DFT results

double perovskite Sr2AlTaO6 (Fm-3m), Mn substituting for Al, 1 in 4 by DFT (PBEsol) (remark: doubtful: the cell isn't fully relaxed) => substitution energy E_sub 4.24 eV
inverse perovskite Ca3TlN, Pb(Ca), 1 in every 24 substituted by BEEF-vdW => near-Fermi-level density of states (DOS, window half-width ≈ 0.4 eV) 0.664 states/eV per atom
Hf2TiGeO8 (P2, monoclinic), Ti(i)⁰, supercell of 36 atoms by DFT (PBEsol) => total spin moment per cell 2 Bohr magnetons, largest atomic spin magnetic moment 0.584 Bohr magnetons
In2AsSb (Pmc21) by DFT (PBEsol) => atomic volume 31.3 Å³/atom